First-principles data

(0 0 1) rocksalt nickel oxide surface, t<sub>film</sub> = 6.1 Å
functional: PBEsol+U
remark: doubtful
WF: 4.29 eV
observed: NiO (NaCl type, Fm-3m): work function 5.55 eV

(0 0 1) TiIrSi<sub>2</sub> surface (P2<sub>1</sub>/m, no. 11), t<sub>film</sub> = 12.0 Å
functional: r²SCAN
WF: 5.00 eV

(0 0 1) FeCo<sub>2</sub>Se<sub>4</sub> surface (C2/m, no. 12), t<sub>film</sub> = 5.4 Å
functional: GGA-PBE
WF: 5.06 eV

(11-20) ordered InP<sub>0.5</sub>As<sub>0.5</sub> surface (R-3m, no. 166), t<sub>film</sub> = 5.9 Å
functional: LDA
WF: 4.76 eV